the reaction CH3CH2OH* → CH3CH2O* + H* on Ru(0001) precovered with 9.8 CO per nm² (1.02 nm² cell) was studied in RPBE//rev-vdW-DF2 (remark: the barrier may be too high, as the path starts above the reactants' lowest state), where its reverse activation barrier from the separately adsorbed products equals 1.10 eV and its energy of the transition state less that on the clean surface, both relative to the gas equals 0.59 eV.
Within optB88-vdW//rev-vdW-DF2, Si3H8* dissociating into SiH3SiHSiH3* and H* on Ru/Si-terminated RuSi (CsCl type) (110) precovered with 6.2 CO per square nanometre (supercell area of 0.97 nm²) (remark: the same calculation in rev-vdW-DF2 missed its lab check on clean surfaces' barriers; an adsorbed state may be short-lived; the barrier may be too high, as the path starts above the reactants' lowest state) is found to have a reverse activation barrier from the separately adsorbed products of 0.96 eV.
Within optB88-vdW//rev-vdW-DF2, the HCl* → Cl* + H* elementary step on the (111) facet of CoSi2 (Si termination, 5.4 N/nm² precoverage) (supercell area of 1.12 nm²) (remark: the same calculation in rev-vdW-DF2 missed its lab check on clean surfaces' barriers; the surface itself rearranges; the layer rearranges into a lower form than its reference; counts from the reactant's rearranged layer; may include a further rebuilding of the surface; the layer is metastable) is found to have a reverse activation barrier from the separately adsorbed products of 1.25 eV.
Si3H8* dissociation to SiH3SiHSiH3* + H* over Si-precovered, Si-terminated tetragonal WSi2(112) (9.6 adatoms/nm²) (supercell area of 1.24 nm²) was studied in optB88-vdW//rev-vdW-DF2 (remark: the same calculation in rev-vdW-DF2 missed its lab check on clean surfaces' barriers; the surface itself rearranges), where its reverse activation barrier from the separately adsorbed products equals 1.00 eV.
Within RPBE//rev-vdW-DF2, N2O(ads) → NO(ads) + N(ads) on Rh(111) at a CH2CHCH2 precoverage of 3.0 nm⁻² (supercell area of 1.01 nm²) is found to have a reverse activation barrier from the separately adsorbed products of 1.93 eV, an energy of the transition state relative to the gas-phase reactant of 0.80 eV and an energy of the transition state less that on the clean surface, both relative to the gas of 0.21 eV.
Within RPBE//rev-vdW-DF2, the reaction Si3H8* → SiH3SiH2* + SiH3* on Si-terminated NbSi2(10-12) precovered with 7.8 CH3O per nm² (supercell area of 1.53 nm²) (remark: the surface itself rearranges; an adsorbed state may be short-lived; the layer rearranges into a higher form than its reference, and a lower one may exist; only an estimate, as no saddle converged) is found to have a reverse activation barrier from the separately adsorbed products of 0.35 eV.
Within r2SCAN+rVV10//rev-vdW-DF2, HCOOH(ads) → COOH(ads) + H(ads) on acetylacetonate-covered Ir(211) (1.6 ligands/nm²) (1.82 nm² cell, acac: acetylacetonate) (remark: the same calculation in rev-vdW-DF2 missed its lab check on clean surfaces' barriers; the layer has a lower arrangement that the search missed; counts from the reactant's rearranged layer; the top may be too high, as its layer is in a higher form than the reactant's; the search may have missed a lower arrangement of the layer) is found to have a reverse activation barrier from the separately adsorbed products of 1.59 eV.
Within rev-vdW-DF2, the reaction SiH3Cl* → SiH3* + Cl* on Co/Si-terminated CoSi(100) precovered with 1.9 (EtCp) per nm² (supercell area of 1.56 nm²) (remark: this method missed its lab check on clean surfaces' barriers) is found to have a reverse activation barrier from the separately adsorbed products of 0.57 eV and an energy of the transition state relative to the gas-phase reactant of -1.28 eV.